| Compound | System | Theory | Remark | Result |
|---|---|---|---|---|
| HBr/Si(100) at a coverage of 0.8 HBr per nm² (starting from the clean p(2×2) buckled-dimer surface) | recoil ejection of H from the surface, kick along the outward normal to the H atom, which has 1 H-Si bond to the surface and lies 0.63 Å below the highest atom, 1.18 nm² cell at 0 K | r2SCAN molecular dynamics | not checked against measurements | estimated residual outward kinetic energy of H after escape, for a recoil energy of 3.687 eV 0.09 eV; estimated residual outward kinetic energy of H after escape, for a recoil energy of 5.179 eV 1.63 eV |
| Ge(110), with one H on each top Ge atom | recoil ejection of H from the surface, kick along the outward normal to the H atom, which has 1 H-Ge bond to the surface and is outermost, 1.36 nm² cell at 0 K | r2SCAN molecular dynamics | not checked against measurements | estimated residual outward kinetic energy of H after escape, for a recoil energy of 3.397 eV 0.11 eV; estimated residual outward kinetic energy of H after escape, for a recoil energy of 4.706 eV 1.47 eV |